Calculated properties

Task: estimate the DFT-LDA result for Pb2CdSSe2 [No. 107].
Answer: electronic density of states near the Fermi level (within about 0.2 eV) 0.080 states/eV per atom

Q: What does r2SCAN meta-GGA give for ordered Hf1.5Zr0.5P2O [No. 38]?
A: The electronic density of states near the Fermi level (within about 0.2 eV) is 0.135 states/eV per atom.